First-principles data

a shorted parallel-plate capacitor made of (0001)-oriented WZ Al0.67Sc0.33N and (111)-oriented, titanium-terminated TiN electrodes (film 8 cation planes thick, ordered alloy, zigzag chains of the rarer cation, NaCl-structure TiN coherently strained to the film, abrupt single-domain model, Ta-substituted first metal plane of the top electrode, P toward the top interface) was studied in RPBE on r²SCAN+rVV10 geometries (remark: not checked against measurements; the electrode is strained by up to 5.6%), where its shift of the top interface's electron barrier from the unmodified interface's equals -0.19 eV.
Within PBEsol on r²SCAN+rVV10 geometries, a shorted capacitor of polar (Pca21) Hf0.5Zr0.5O2 (001) between Mo(110) electrodes (8 cation planes thick, ordered alloy, bcc Mo strained to fit the film, abrupt single-domain model, polarization counted from cubic fluorite, with Ta in place of the metal of the electrode's first plane at its top interface, polarized away from the top interface) (remark: not checked against measurements) is found to have a shift of the top interface's electron barrier from the unmodified interface's of -0.23 eV.